Calculated properties

Task: estimate the HSE06 on r2SCAN geometries result for a Zn atom (bonded to 4 O; 2.91 Å from the defect) at an O vacancy holding one H (charge +1; as H on metal; the missing O was bonded to 1 Ga and 3 Zn; nearest metals Ga at 1.8 Å, Zn at 2.1 Å, Zn at 2.3 Å, Zn at 2.8 Å and Zn at 2.9 Å) in amorphous InGaZnO4 (cooled at 270 K/ps) (remark: such values missed their lab check; a learned potential made the glass).
Answer: ⁶⁷Zn quadrupole coupling C_Q (eQV_zz/h) -23.0 MHz

Task: estimate the LAK on r2SCAN geometries result for a Zn atom (bonded to 4 O; 3.13 Å from the defect) at interstitial H (charge +1; as a hydroxyl; nearest metals Zn at 2.2 Å, Zn at 2.4 Å, Zn at 2.5 Å, Ga at 2.5 Å and In at 2.7 Å) in amorphous oxide with a metal composition of In:Ga:Zn = 1:1:2 (remark: such values missed their lab check; a learned potential made the glass).
Answer: ⁶⁷Zn quadrupole coupling C_Q (eQV_zz/h) 19.8 MHz

Q: What does HSE06 on r2SCAN geometries give for a Zn atom (bonded to 4 O at 1.88 to 2.10 Å) in indium zinc oxide (amorphous, 1 In per 3 Zn) (defect-free, quenched sample 3) (remark: such values missed their lab check; a learned potential made the glass)?
A: The ⁶⁷Zn quadrupole coupling C_Q (eQV_zz/h) is -26.3 MHz.